First-principles data

adsorbate-free Pd (111) facet, surface Pd atom (bonded to 9 Pd, and to F of the adsorbate; level with the adsorbate-free surface's top heavy atom; one of 3 alike) beside reacted NF3 (split into F2N (on Pd) and F (on Pd)), coverage = 0.95/nm2 | RPBE ΔSCF on r2SCAN+rVV10 geometries (remark: its lab check passed, but had no case like this; other products may be lower) | core-level Pd 3d5/2 binding energy (from the Fermi level, calibrated to one measured line): 334.83 eV | core-level Pd 3d5/2 binding-energy shift (relative to the substrate's own line): -0.26 eV